Calculated properties

## rhombohedral lanthanum aluminate (R-3c), N_O–N_O
DFT-HSE06 results
remark: shallow levels aren't counted
q_max (most positive stable charge): 4 e
minimum stable charge: -2 e

## wurtzite beryllium oxide (P6_3mc), Li_Be–Li_Be
DFT-HSE06 results
remark: the host may rearrange around Li_Be–Li_Be(+1); shallow levels aren't counted
q_max (most positive stable charge): 1 e

## diamond-cubic germanium, In_Ge–Al_Ge
DFT-HSE06 results
remark: shallow levels aren't counted
q_max (most positive stable charge): 0 e
minimum stable charge: -2 e

## diamond cubic Si (Fd-3m), Ga on Si's site next to Sn on Si's site
DFT-HSE06 results
remark: shallow levels aren't counted
q_max (most positive stable charge): 0 e